First-principles data

At the hybrid DFT (HSE06) level, MgHg2S3 [Immm] shows a DOS within ~0.2 eV of E_F of 0.115 states/eV per atom.
According to r2SCAN+SOC, BaPt2As [I-42d] (remark: doubtful) has a DOS within ~0.2 eV of E_F of 0.310 states/eV per atom.
At the r2SCAN+rVV10 level, V2Co3 [I4/mmm] (at 8 GPa) shows a DOS within ~0.2 eV of E_F of 0.783 states/eV per atom, a spin polarization near the Fermi level of -11.74 % and a maximum atom-resolved spin moment of 1.592 μB.
At the optB88-vdW level, HfTiZn [P4/nmm] shows a DOS within ~0.2 eV of E_F of 1.010 states/eV per atom.